Simulation summary

Compound & Symmetry & Case & Theory & V/N [A^3/atom] \\
\hline
IrAsTe & Pmn21 & +1% biaxial strain in the (100) plane & SCAN+rVV10 & 20.2 \\
tetragonal CdMgGe$_2$P$_4$ & I$\bar{4}$ & - & r2SCAN & 22.2 \\
tetragonal PdBaGe$_3$ & I4mm & P = 0.5 GPa & r2SCAN-L & 22.0 \\
KMg2InSe2S2 & Fmm2 & - & LDA & 26.0 \\